First-principles data

| Formula | System | Functional | Remark | Mean initial-state chemical shift in O 1s binding energy with respect to the same sites in the defect-free host [eV] |
|---|---|---|---|---|
| low-density a-InGaZnO4 (ρ = 4.75 g/cm³) | 9 O atoms (those within 4 Å of the defect) at an O vacancy (charge +2; the missing O was bonded to 2 In and 1 Ga; nearest metals In at 2.1 Å, In at 2.3 Å, Ga at 2.7 Å, Ga at 3.3 Å and Ga at 3.9 Å) | DFT (r2SCAN) | not checked against measurements; a learned potential made the glass; without the cell's charged background, about 0.2 eV higher per unit of positive charge | 0.10 |